Zr₂Ti₂CrN₅ [Cm], uud state | GGA-PBEsol | net magnetization 0.07 μ_B/atom
VRuFe₂ [P4/mmm] | LDA | net magnetization 0.37 μ_B/atom
MgV2P2O10 [C2/m], -1% uniaxial strain along [010] | GGA-PBEsol | net magnetization 0.13 μ_B/atom
AuCoCl₃ [Cmc2₁] | GGA-PBEsol | net magnetization 0.60 μ_B/atom
2H-VTe2 [P63/mmc] | r²SCAN | net magnetization 0.33 μ_B/atom
TiMoReS₆ [P3m1] | rVV10 | net magnetization 0.03 μ_B/atom
MnGeF4 [R-3m] | LDA+U | net magnetization 0.83 μ_B/atom
SrCuCd₂F₈ [Cmmm] | GGA-PBEsol | net magnetization 0.08 μ_B/atom
ordered CdMnS₀.₅Se₁.₅ [P1], [001] axis strained uniaxially by -1.2% | HSE | net magnetization 0.00 μ_B/atom
Cs₂Fe₃ZrF₁₂ [C2/m] | r²SCAN | net magnetization 0.22 μ_B/atom
TmMn₂Ge₂ [I4/mmm], (110) in-plane biaxial strain of -3% | HSE03 | net magnetization 1.79 μ_B/atom
CrSi₂ [P4/mmm] | GGA-PBEsol (remark: not the ground state) | net magnetization 0.52 μ_B/atom
ReFe₂Al [F-43m], with the lattice vectors of MnFe₂Al | LDA (VWN) | net magnetization 0.69 μ_B/atom
InZnVF₆ [P312], magnetic moments reversed on every other (10-10) plane | r²SCAN | net magnetization 0.00 μ_B/atom
NbCo₂ [P6₃/mmc], (0001) in-plane biaxial strain of +0.8% | HSE | net magnetization 1.41 μ_B/atom
Y2MnZrS6 [R3], spins parallel | DD-RSH-CAM | net magnetization 0.50 μ_B/atom